Computed values

[PBEsol] RbAgTiO3 [C2/c, monoclinic]: average distance from Ag to its 5 nearest neighbors = 2.544 Å